Simulation summary

At the PBEsol level, a substitutional Mo impurity at the vanadium site (Mo(V)) in VNbP [P31m] (1 in 9) shows a ΔE_sub of 0.5 eV.

At the r²SCAN level, a substitutional In impurity at the Si site (In(Si)) in Bi2Si2O7 [C2/m] (1 in 6) shows a ΔE_sub of 6.2 eV.